Simulation summary

With PET-OMat-S (machine-learned potential), we obtain for CsRbAg$_2$Br$_6$ [P4/mmm, #123] (P4/mmm ordering, 33% unlike pairs) (remark: doubtful: the cells may differ in a second way, such as a distortion that only some of them made, so their differences needn't come from the stated change) an energy relative to the I-4m2 order of 6.514 meV/atom.
With DFT-LDA, we obtain for CsLiCdSe2 [P2/c] (remark: doubtful: it includes the strain energy of another functional's geometry) an energy relative to the I-4m2 order of 12.16 meV/atom.
Calculations on In$_2$Ga$_2$BAs$_5$ [Imm2, #44] (Imm2 ordering, 60% unlike pairs) with r²SCAN yield an energy relative to the I-4m2 order of -3.756 meV/atom.
Calculations on MgCd2Hg2Se5 [C2] with B3PW91 (remark: doubtful: it includes the strain energy of another functional's geometry) yield an energy relative to the I-4m2 order of 1.549 meV/atom.
With r²SCAN, we obtain for CaCoNiSi2 [I-4] (remark: doubtful: the cells may be in different spin or electronic states, so their differences needn't come from the stated change) an energy relative to the I-4m2 order of -18.35 meV/atom.
Calculations on SrCuMnGe$_2$ [C2, #5] with DFT-LDA (remark: not the ground state; doubtful: it includes the strain energy of another functional's geometry) yield an energy relative to the I-4m2 order of 0.958 meV/atom.
With HSE, we obtain for Ag$_2$InSbSe$_4$ [Fmmm, #69] (remark: doubtful: it includes the strain energy of another functional's geometry) an energy relative to the I-4m2 order of 69.31 meV/atom.
Calculations on LaRuMnSi$_2$ [C2, #5] with HSE (remark: doubtful: it includes the strain energy of another functional's geometry) yield an energy relative to the I-4m2 order of 11.70 meV/atom.
Calculations on Pb4SSe2Te [Cccm] with GGA-PBEsol yield an energy relative to the I-4m2 order of -9.391 meV/atom.
Calculations on MgHg2Zn2Te5 [C222] with HSE yield an energy relative to the I-4m2 order of 0.974 meV/atom.
Calculations on RuNi$_2$Pt$_2$Pd [P4/mmm, #123] with PET-OMat-S (machine-learned potential) yield an energy relative to the I-4m2 order of 13.03 meV/atom.
Calculations on SrMgZnSi2 [P4/nmm] with PET-OMat-S (machine-learned potential) yield an energy relative to the I-4m2 order of -13.20 meV/atom.
Calculations on CaRuCuSi$_2$ [C2, #5] with HISS (remark: doubtful: it includes the strain energy of another functional's geometry) yield an energy relative to the I-4m2 order of -62.28 meV/atom.
With rev-vdW-DF2, we obtain for CaCoRuGe$_2$ [C2, #5] (remark: doubtful: it includes the strain energy of another functional's geometry) an energy relative to the I-4m2 order of -4.502 meV/atom.
With RPA@PBEsol, we obtain for CrHfCN [Imma, #74] (remark: doubtful: it includes the strain energy of another functional's geometry) an energy relative to the I-4m2 order of -5.890 meV/atom.
With GGA-PBEsol, we obtain for In$_2$Ga$_2$AlSb$_5$ [C222, #21] (remark: doubtful: it relaxed to a cell whose proportions differ from the given one's by over 8%) an energy relative to the I-4m2 order of -0.179 meV/atom.